HSE06 predicts that Pd2AuSn (Fm-3m) has a density of states within about 0.4 eV of the Fermi level of 0.305 states/eV per atom.